First-principles data

In2PAs (I-42d), (110) surface, 6.3 Å film
functional: PBE+D3(BJ)
remark: doubtful: it includes the strain energy of another functional's geometry
surface energy per unit area: 0.78 J m-2

B2 TiZn (Pm-3m), (110) surface, 13.2 Å film
functional: SevenNet-l3i5 (machine-learned potential)
surface energy per unit area: 1.31 J m-2

Al5Ni2IrRu2 (P4mm, No. 99), (110) facet, 4.2 Å film
functional: PET-OMat-S (machine-learned potential)
surface energy per unit area: 1.96 J m-2

CoVZr2H6 (Amm2, No. 38), (010) facet, 3.6 Å film
functional: r2SCAN
remark: doubtful: it includes the strain energy of another functional's geometry
surface energy per unit area: 1.49 J m-2